DFT results

At the HISS level, WCrB (100) in Immm, No. 71 (film 9.1 angstroms in thickness) shows a WF of 4.37 eV.
According to DFT (PBEsol), Sc2Co3Si (10-10) in P63/mmc, No. 194 (film 4.3 angstroms in thickness) has a WF of 3.45 eV.
According to DFT-LDA, SrAuCuGe2 (100) in I-4m2, No. 119 (film 4.3 angstroms in thickness) has a WF of 3.55 eV.
According to HSE06 hybrid DFT, La3NiSi3 (010) in Imm2, No. 44 (film 6.5 angstroms in thickness) has a WF of 3.61 eV.
According to HISS, Sc5GeS5 (100) in C2/m, No. 12 (film 11.0 angstroms in thickness) has a WF of 3.39 eV.
According to DFT (PBEsol), PdAu2 (10-11) in R-3m, No. 166 (film 6.1 angstroms in thickness) has a WF of 5.18 eV.
At the DFT (PBEsol) level, Y2IrIn (110) in P4/mmm, No. 123 (film 4.9 angstroms in thickness) shows a WF of 3.36 eV.
According to DFT (PBEsol), BaPt2Sb2 (110) in C2/m, No. 12 (film 4.8 angstroms in thickness) has a WF of 3.25 eV.
According to vdW-DF3-opt1, Cu3Au-type TiIr3 (311) (film 6.9 angstroms in thickness) has a WF of 4.80 eV.
According to r2SCAN+D3(BJ), a sheet of PtNb2S6 in C2/m (1 layer) (remark: doubtful) has a WF of 5.70 eV.
According to DFT (PBEsol), the (001) surface of YZn2Sn2 in Cmcm (6.5 Å film) has a WF of 4.17 eV.
At the DFT (PBEsol) level, NbNiSi (001) in Pnma, No. 62 (film 10.5 angstroms in thickness) shows a WF of 4.19 eV.
According to DFT (PBEsol), Ni5Cu (101) in P4/mmm, No. 123 (film 4.8 angstroms in thickness) has a WF of 4.85 eV.
According to HSE06 hybrid DFT, a slab cut parallel to the (0001) plane of TaRh3 (with a thickness of about 11 Å) has a WF of 4.71 eV.
At the optB88-vdW level, ordered PtGe0.5Sn0.5 (001) in Pmmn, No. 59 (film 13.7 angstroms in thickness) shows a WF of 4.44 eV.
At the DFT (PBEsol) level, a slab cut parallel to the (001) plane of La8PdSn2 (~13 Å thick, indexed on the ordered crystal's axes, outermost La replaced by Ce) shows a WF of 3.17 eV.